DFT results

formula & case & functional & remark & result \\
\hline
oxygen interstitial in the subsurface region of Pt(111) & least strongly bound atom of the O adlayer (14.8 nm⁻², 7 per cell), lowest-energy site at a depth of 2.15 to 4.3 Å, other adatoms remaining on the surface & rev-vdW-DF2 & metastable, as a structure with a displaced host atom lies lower & maximum displacement of a substrate atom due to all O atoms in the supercell 0.55 Å; E_strain of the host lattice (whole cell, due to all O atoms) 2.29 eV \\
subsurface interstitial F under the Si-terminated PtSi(011) surface & axes b < a < c, 1.3 F atoms/nm², most stable site 2.37 to 4.73 Å deep & rev-vdW-DF2 & - & maximum atomic displacement d_max in the host 0.68 Å; deformation energy E_def of the host lattice 2.13 eV \\
fluorine interstitial in the subsurface region of W(110) & least strongly bound atom of the F adlayer (10.5 nm⁻², 6 per cell), lowest-energy site at a depth of 2.15 to 4.3 Å, other adatoms remaining on the surface & rev-vdW-DF2 & - & maximum displacement of a substrate atom due to all F atoms in the supercell 0.55 Å; E_strain of the host lattice (whole cell, due to all F atoms) 3.21 eV \\
TiN(100) with one Ti at 4.2 Å depth replaced by Mn & - & rev-vdW-DF2 & - & maximum atomic displacement d_max in the host 0.05 Å \\